Within r2SCAN+rVV10, a neutral Te monovacancy (site 4 of 4) in ordered Zr0.75Ti0.25Te2 (space group #12) (24-site supercell) is found to have a density of states within about 0.4 eV of the Fermi level of 0.467 states/eV per atom.
Within MS0, Ba4CaInAl5 (space group P-6m2) is found to have a density of states within about 0.4 eV of the Fermi level of 0.589 states/eV per atom.
Within r2SCAN, N-site O in Zr2TiMo3N6 (space group #149) (1 of 18 replaced) (remark: doubtful: the cells may differ in a second way, such as a distortion that only some of them made, so their differences needn't come from the stated change) is found to have a density of states within about 0.4 eV of the Fermi level of 0.315 states/eV per atom.
4H hexagonal Ag was studied in HISS, where its density of states within about 0.4 eV of the Fermi level equals 0.231 states/eV per atom.